Calculated properties

monoclinic Tl₃Tb₂YS₆ (C2/m, no. 12) / r2SCAN+rVV10 / energy separation ΔE to the next valence band 1.05 eV
monoclinic Cs₄AuI₂Br (P2/m, no. 10) / r2SCAN+rVV10 / energy separation ΔE to the next valence band 0.46 eV
monoclinic Al₂GeBr₈ (C2/m, no. 12) / r2SCAN+rVV10 / energy separation ΔE to the next valence band 0.37 eV
monoclinic C₂H₁₀N₂O₆P₂Zn₂ (P2₁/c, no. 14) / r2SCAN+rVV10 / energy separation ΔE to the next valence band 0.00 eV
monoclinic Ba₃Ce₂ZrAs₆ (C2/m, no. 12) / r2SCAN+rVV10 / energy separation ΔE to the next valence band 0.00 eV
orthorhombic RbK₅O₂Cl₂ (Amm2, no. 38) / r2SCAN+rVV10 / energy separation ΔE to the next valence band 0.00 eV
C19H15NO3S (P-1) / r2SCAN+rVV10 / energy separation ΔE to the next valence band 0.07 eV
orthorhombic BaNb₂Xe₅F₂₂ (Fmmm, no. 69) / r²SCAN / energy separation ΔE to the next valence band 0.12 eV
cubic Sr₂IrTaO₆ (Fm3̄m, no. 225) / r²SCAN / energy separation ΔE to the next valence band 0.00 eV
orthorhombic CaLaAl₃O₇ (Cmm2, no. 35) / r²SCAN / energy separation ΔE to the next valence band 0.00 eV
monoclinic Ga₂ZrBr₆ (P2₁/c, no. 14) / r2SCAN+rVV10 / energy separation ΔE to the next valence band 0.00 eV
rhombohedral Sr₂GeI₆ (R3̄m, no. 166) / r2SCAN+rVV10 / energy separation ΔE to the next valence band 0.68 eV
orthorhombic RbIn(SeO₃)₂ (Pnma, no. 62) / r²SCAN / energy separation ΔE to the next valence band 0.00 eV
CsRbAsH (Cm) / r2SCAN+rVV10 / energy separation ΔE to the next valence band 0.50 eV
monoclinic Ra₂UO₂(PO₄)₂ (C2/m, no. 12) / r²SCAN / energy separation ΔE to the next valence band 0.03 eV
CsRb2At3 (P-3m1) / r2SCAN+rVV10 / energy separation ΔE to the next valence band 0.00 eV
monoclinic AgCd₂GaSe₂S₂ (Cm, no. 8) / r2SCAN+rVV10 / energy separation ΔE to the next valence band 0.30 eV
monoclinic GeO₂ (C2/c, no. 15) / r²SCAN / energy separation ΔE to the next valence band 0.00 eV
tetragonal Hf₂Pd₂AlSb (I4̄2d, no. 122) / r²SCAN / energy separation ΔE to the next valence band 0.00 eV
orthorhombic SrBi₂Se₄ (Cmcm, no. 63) / r2SCAN+rVV10 / energy separation ΔE to the next valence band 0.04 eV
monoclinic Li₂In₂GeSe₆ (Cc, no. 9) / r2SCAN+rVV10 / energy separation ΔE to the next valence band 0.00 eV
tetragonal NaAcOCl₂ (P4/nmm, no. 129) / r²SCAN / energy separation ΔE to the next valence band 0.00 eV
monoclinic Sr₂HfS₄ (P2₁/m, no. 11) / r2SCAN+rVV10 / energy separation ΔE to the next valence band 0.20 eV
tetragonal K₂NaNbO₄ (I4̄, no. 82) / r²SCAN / energy separation ΔE to the next valence band 0.00 eV
Pr2Mo4O15 (P-1) / r²SCAN / energy separation ΔE to the next valence band 0.00 eV
rhombohedral C₉H₆N₁₂S₄Zn₄ (R3m, no. 160) / r2SCAN+rVV10 / energy separation ΔE to the next valence band 0.00 eV
high-temperature Y(BH₄)₃ / r²SCAN / energy separation ΔE to the next valence band 0.00 eV
monoclinic KNbS₆ (Cc, no. 9) / r²SCAN / energy separation ΔE to the next valence band 0.04 eV
triclinic C₉H₁₆ClNO₅ (P1̄, no. 2) / r2SCAN+rVV10 / energy separation ΔE to the next valence band 0.00 eV
triclinic C₁₇H₁₄O₆ (P1̄, no. 2) / r2SCAN+rVV10 / energy separation ΔE to the next valence band 0.25 eV
monoclinic KInP₂S₇ (C2, no. 5) / r²SCAN / energy separation ΔE to the next valence band 0.20 eV
rhombohedral Na₂TlAsBr₆ (R3, no. 146) / r2SCAN+rVV10 / energy separation ΔE to the next valence band 0.98 eV